DFT results

Cs2Pd2PtSe4 (Fmmm), -0.75% (010) biaxial strain; r2SCAN+D3(BJ); energy relative to the unstrained structure 0.385 meV atom⁻¹; half-trace of the in-plane stress tensor (compression negative) -0.290 GPa
Nb3Mo3PtAl (R3); PBEsol (remark: doubtful); ab-plane electron-phonon resistivity at 300 K 229.7 μΩ·cm; phonon-limited resistivity along the c axis at 300 K 199.8 μΩ·cm; EPC constant λ 1.594; electron mean free path at 300 K 0.752 nm
KRbCdSnCl6 (R3); PET-OMAD-S (machine-learned potential); volume 29.2 A^3/atom
Cs2PbZnF6 (Fm-3m); r²SCAN; mass density 5.959 g/cm³; mean nearest-neighbour distance 2.318 Å; cell length a 8.993 Å; mean Cs-site bond distance (CN = 12) 3.185 Å
CoCuAl2 (Cmme); PBEsol; bulk modulus K 160 GPa
SrPt3Tl2 (P6/mmm); PBEsol; density of electronic states g(E) within roughly 0.2 eV on either side of the Fermi level 0.290 states/eV per atom; shear modulus (VRH average) 47.10 GPa; isotropic Young's modulus in the Voigt–Reuss–Hill (VRH) scheme 124.5 GPa; elastic constant C11 172.6 GPa; elastic constant C12 65.88 GPa; elastic constant C13 87.96 GPa
La5Si (Cmmm); HSE06 (remark: doubtful: it includes the strain energy of another functional's geometry); formation energy -0.15 eV per atom
Ba6Sr2MgCa3 (Imm2), uniaxially strained by +0.75% along [100]; PET-MAD-S 1.6 (machine-learned potential) (remark: without LO-TO splitting); maximum zone-center phonon frequency (no LO-TO splitting) 125 cm^-1
AuBiTe2 (R-3m); PBEsol; formation energy -0.09 eV per atom
SrPdGa3 (I4mm); AM05; volume 20.1 A^3/atom
ZrPd3Au2 (Cmmm); HSE06; formation energy -0.67 eV per atom
Y2SbSe (R-3m); mBEEF; formation energy -1.60 eV per atom